Si(100)-(2×1)-H phase with all dimers doubly occupied as H–Si–Si–H, band of the Si-Si stretch of Si bonded to three C and Si (mixed with the motion of the slab's own bonds; one mode per cell) at the reacting site after the step Si-H* + SiMe3Cl → Si-SiMe3* + HCl, 1.2 nm² supercell | PBEsol (remark: not checked against measurements; the product may have lower forms; less sure, as it couples to atoms that were held; rough, from few k-points) | infrared intensity per cell, sum of the two in-plane polarizations 4.7 km/mol
amorphous Si3N4 surface carrying 4.3 × 10¹⁴ NH2/cm² and 4.3 × 10¹⁴ NH/cm², band of the antisymmetric N-H stretch of NH2 bonded to Si (the lower in wavenumber of 2 such; 2 modes per cell), 1.2 nm² supercell | PBEsol (remark: not checked against measurements; one small patch, and a learned potential made the glass; rough, from few k-points) | infrared intensity per cell, sum of the two in-plane polarizations 28 km/mol
alpha-cristobalite SiO2 (101) surface carrying 4.9 × 10¹⁴ single silanols/cm², band of the symmetric C-H stretch of CH3 bonded to C (mixed with the symmetric C-H stretch of CH2 bonded to two C; one mode per cell) at the reacting site after the step O-H* + Si(nPr)Cl3 → O-Si(nPr)Cl2* + HCl, 1.6 nm² supercell | PBEsol (remark: not checked against measurements; the product may have lower forms; rough, from few k-points) | infrared intensity per cell, sum of the two in-plane polarizations 18 km/mol
hydroxylated monoclinic HfO2(-111), with 2.3 terminal OH and 2.3 bridging OH per nm², band of the O-H stretch of OH bonded to Hf (one mode per cell) at the reacting site before the step O-H* + HfCl4 → O-HfCl3* + HCl, 1.3 nm² cell | r²SCAN+rVV10 (remark: not checked against measurements) | IR intensity per cell from the dynamic dipole normal to the surface 12 km/mol